Simulation summary

compound  symmetry  functional  result
monoclinic TaVWMo₃  P2₁/m, No. 11  DFT-r2SCAN  ⟨V_Bader⟩(Ta) 16.1 Å³; ⟨V_Bader⟩(V) 11.3 Å³; ⟨V_Bader⟩(W) 17.0 Å³; ⟨V_Bader⟩(Mo) 16.5 Å³
trigonal RaFeRuO₆  P312, No. 149  r2SCAN+U  minimum iron–oxygen bond distance d_min 1.86 Å; minimum ruthenium–oxygen bond distance d_min 1.94 Å; minimum radium–oxygen bond distance d_min 2.73 Å